Computed values

According to LDA, Co9S8 (space group I4/mmm) has a density of states within about 0.4 eV of the Fermi level of 0.445 states/eV per atom.
In the lab, AlN (Fm-3m) shows a bulk modulus of 221 GPa (rock-salt, high-pressure phase, zero-pressure value, energy-dispersive XRD). According to vdW-DF2, AlN (space group Fm-3m) has a bulk modulus of 210 GPa.
At the r2SCAN level, the neutral boron vacancy (VB) in alpha-MoB2 (space group P6/mmm) (cell size N_atoms = 24) shows a mean outward shift of the defect site's first shell of neighbours of -0.019 Å and a largest shift of a host atom of 0.099 Å.
At the vdW-DF-cx level, a sheet of Ga2TeSe (space group P-3m1) (1 layer) (remark: doubtful) shows an ionization energy of 5.49 eV.
At the LDA level, the neutral rubidium vacancy (VRb) in MgRbBO3 (space group P63/mmc) (cell size N_atoms = 36) (remark: doubtful: the moment doesn't fit the electron count, so bands are partly filled on this k-mesh) shows a net spin moment of the cell of 0.739 μB and a largest spin moment on one atom of 0.077 μB.
At the PET-MAD-S 1.6 (machine-learned potential) level, the (010) PtZrGe2 surface (space group Pmn21) (12.4 Å slab) shows a surface energy of 1.24 J/m2.
According to PET-OMat-S (machine-learned potential), As substituting for Te (site 2 of 3) in Pb6SeTe5 (space group P-1) (1 in 10) has a substitution energy of 1.05 eV.
At the LDA level, Pt2Zr2Si3Ge (space group Pmm2) (remark: doubtful: the cell and its end members may not have kept one structure) shows an energy of mixing from ZrPtSi2 and ZrPtGe2 in the Pmma structure of 1.500 meV/atom.
When HfSi2 (Cmcm) is measured, the work function is 4.51 eV (298 K). At the PBEsol level, the (100) surface of HfSi2 (space group Fddd) (6.3 Å film) shows a work function of 3.90 eV.
At the PBE level, Y2STe2 (space group Amm2) shows a volume of 34.2 Å³/atom.
At the PET-OMat-S (machine-learned potential) level, the (001) pyrite-type CdSe2 surface (space group Pa-3) (13.5 Å slab) shows a surface energy of 0.15 J/m2.
According to PBEsol+D3, the (110) surface of zinc-blende ZnS (space group F-43m) (9.6 Å film) has a surface energy of 0.84 J/m2.